Simulation summary

When the reaction SiH4(g) + H* → SiH3* + H2(g) (exchange with a surface group; the molecule's Si atom gives one of its own H atoms to the leaving group, and takes the surface's) at a surface In atom on H-terminated InN(0001) (H adatoms at 0.75 per surface atom, 1.30 nm² cell) is calculated with RPBE//r2SCAN+rVV10 (remark: not checked against measurements), the adsorption energy prior to reaction, negative for binding is -0.03 eV, the ΔE$_{rxn}$ from the separated reactants to the separated products is -0.13 eV, the energy of the adsorbed products relative to the separated reactants, before desorption is -0.09 eV and the desorption energy of the volatile product is -0.04 eV. We ran r2SCAN+rVV10 on zb-Al$_{0.67}$Sc$_{0.33}$N:Gd with Gd on 8.33% of cation sites (stress-free, Al$_{28}$Sc$_{16}$Gd$_4$N$_{48}$ SQS supercell, one configuration) (remark: not checked against measurements) and found that its energy difference from the wurtzite phase, E − E$_{wurtzite}$ is 128.4 meV per formula unit. When a free-standing (110) film of 6 cation layers cut from tetragonal (P42/nmc) HfO2 (indexed on a 3.6 × 3.6 × 5.2 Å cell, with 1 × (O replaced by 2 F) on each face per 26 Å² cell) is calculated with PBEsol on r2SCAN+rVV10 geometries (remark: not checked against measurements; it may have no barrier to the lower form; only metastable), the surface energy γ (mean of both faces, relative to the crystal and free HF and H2O at 0 K) is 0.39 J/m2, the relative energy ΔE with the bulk m-phase (P21/c) and isolated HF and H$_2$O at 0 K as reference states is 238.9 meV per cation and the absolute vacuum-level difference between the two surfaces is 0.11 eV. When a surface O atom (bonded to Si, and to Hf of the adsorbate; 0.3 Å below the adsorbate-free surface's top heavy atom) beside the adsorbed product of the step O-HfCl3* + NH3 → O-HfCl2(NH2)* + HCl (earlier: HfCl4 binds at O-H and loses Cl as HCl) on hydroxylated α-cristobalite SiO$_2$(101) (single silanols, 4.9 OH/nm²) (areal coverage of 0.61 per square nanometer) is calculated with r2SCAN on r2SCAN+rVV10 geometries (remark: the product may have lower forms), the Bader atomic charge q(O) in the electronic ground state is -1.44 e and the Bader charge on O in the core-hole state, including the charge of the hole is -0.82 e. When the reaction Ge2H6(g) → Ge2H5* + H* (dissociative adsorption) at neighbouring atoms of two dimers in one row (bare Ge and bare Ge) on clean Ge(001) 2×1 (surface cell area 2.56 nm²) is calculated with RPBE//r2SCAN+rVV10 (remark: not checked against measurements), the adsorption energy prior to reaction, negative for binding is 0.20 eV and the overall reaction energy, from the separated reactants to the product is -0.71 eV. We ran HSE06-D3(BJ)//r2SCAN+rVV10 on the reaction AsH2C(CH3)3(g) + CH3* → AsHC(CH3)3* + CH4(g) (exchange with a surface group; the molecule's H atom bonds to the surface group's C atom, and the rest of the molecule stays on the surface) at a surface In atom on otherwise clean (2×4)-reconstructed (001) surface of InP with mixed dimers (neighbouring P capped by H, 2.77 nm² simulation cell) (remark: not checked against measurements; a higher saddle may lie on the way; the barrier may be largely the molecule's release from another site) and found that its E$_a$ from the adsorbed state is 1.80 eV, its ΔE$_{TS}$ with reactants at infinite separation as reference is 0.70 eV, its E$_b$,rev referenced to the adsorbed products is 2.37 eV and its ΔE‡_overall, largest rise from any state to a subsequent one, desorption step included is 1.80 eV. We ran r2SCAN ΔSCF on the point defect Sn$_{Hf}$ in zircon-type hafnium silicate (charge -2, atom: Sn with 8 O at 2.31 to 2.51 Å, part of the defect) (remark: such values missed their lab check, which had only other elements) and found that its Sn 3d core-level shift with respect to Sn_Hf in the 0 charge state is -3.42 eV, its initial-state contribution to the Sn 3d core-level shift relative to substitutional Sn on the Hf site in charge state 0 is -3.36 eV and its core-hole screening contribution to the Sn 3d binding-energy shift with respect to substitutional Sn_Hf with charge 0 is -0.06 eV. We ran r2SCAN+rVV10 on a surface O atom (bonded to H and Ta; 0.3 Å below the surface's top heavy atom) of amorphous Ta$_2$O$_5$ bearing 4.7 OH groups per square nanometer (remark: one small patch, and a learned potential made the glass; the surface is metastable, as it has a lower form) and found that its length of the O–H bond is 0.96 angstrom and its length of the O–Ta bond is 1.89 angstrom. We ran PBE0-D3(BJ)//ωB97X-D3(BJ) on the gas-phase dissociation Ga(tBu)3 → Ga(tBu)2 + tBu (remark: not checked against measurements) and found that its energy required to break the bond at T = 0 K is 2.35 eV. When tantalum nitride (TaN) (P$\bar{6}$m2) (isostructural with WC, [1$\bar{1}$00] shear on (0001), isotropic pressure held at 4 GPa, remaining stresses relaxed, stress and strain in excess of their hydrostatic values) is calculated with r2SCAN (remark: not checked against measurements), the ideal shear strength (ISS) taken as the first peak in true stress is 30.4 GPa and the engineering shear strain γ at the ideal shear strength is 16.1 %. When a Zn atom (bonded to 4 O; 3.43 Å from the defect) at interstitial H (charge +1; as a hydroxyl; nearest metals Zn at 2.6 Å, In at 2.7 Å, In at 2.7 Å, In at 2.9 Å and Zn at 2.9 Å) in amorphous In-Ga-Zn-O (In:Ga:Zn = 5:1:6) is calculated with r2SCAN (remark: such values missed their lab check; a learned potential made the glass), the ⁶⁷Zn NQCC (C_Q) is 7.1 MHz and the quadrupolar asymmetry parameter η$_Q$ is 0.87. When the reaction Al(CH3CH(CH3)O)(CH3)* → Al(CH3CH(CH3)O)* + CH3* on Al-terminated γ-TiAl(110) is calculated with harmonic transition-state theory on RPBE//rev-vdW-DF2, the decadic logarithm of the forward rate coefficient in s⁻¹ at 200 °C is 4.3, the decadic logarithm of the forward rate coefficient in s⁻¹ at 300 °C is 5.8, the decadic logarithm of the forward rate coefficient in s⁻¹ at 400 °C is 6.8 and the log10(k$_{rev}$/s⁻¹) at 300 °C, per site at unit coverages is 10.3. We ran r2SCAN on an O atom (bonded to 2 In and 2 Zn; 3.23 Å from the defect) at an O vacancy (charge 0; the missing O was bonded to 1 Ga and 2 Zn; nearest metals Ga at 1.5 Å, Zn at 1.7 Å, Zn at 1.9 Å, Ga at 2.7 Å and Ga at 2.7 Å) in amorphous InGaZnO4 (cooled at 270 K/ps) (remark: not checked against measurements; a learned potential made the glass; includes a lasting rearrangement of the glass; with the core hole its sign may differ) and found that its initial-state O 1s core-level binding energy shift relative to the O average in the defect-free film is -0.32 eV and its ΔE$_B$(O 1s, initial state) with respect to the same site in the defect-free cell is -0.04 eV. We ran a collision-limit estimate on r2SCAN-D4//PBE0-D3(BJ) on the gas-phase reaction AlCl2(NC4H8) → AlCl2 + NC4H8 (NC4H8: pyrrolidino) (remark: not checked against measurements) and found that its upper bound on log10(k∞/s⁻¹) at 200 °C is -19.3, its upper bound on log10(k∞/s⁻¹) at 300 °C is -12.5 and its upper bound on log10(k∞/s⁻¹) at 400 °C is -7.7. We ran harmonic transition-state theory on rev-vdW-DF2 on the surface reaction Al(N(CH$_3$)$_2$)2(ads) → Al(N(CH$_3$)$_2$)(ads) + N(CH$_3$)$_2$(ads) on IrAl(110) with Al/Ir termination (remark: this method missed its lab check on barriers) and found that its decadic logarithm of the forward rate coefficient in s⁻¹ at 200 °C is 3.8, its decadic logarithm of the forward rate coefficient in s⁻¹ at 300 °C is 5.6, its decadic logarithm of the forward rate coefficient in s⁻¹ at 400 °C is 6.9 and its log10(k$_{rev}$/s⁻¹) at 300 °C, per site at unit coverages is 8.9. When a C DB with three Si nearest neighbours near the interface of SiO$_2$/4H-SiC, polar faces (0.8 Å into the 4H-SiC from interface 2, the C face, (000-1), of 4H-SiC against SiO2, total charge 0, reaction: C• + H2 → C-H + H) is calculated with r2SCAN + harmonic transition-state theory (remark: one path at one site in one model; the products have a lower arrangement; only H's modes are counted; no tunnelling; the same calculation in HSE06 missed its lab check), the reverse H/D kinetic isotope effect at 125 °C is 2.4 and the reverse H/D kinetic isotope effect at 400 °C is 1.8.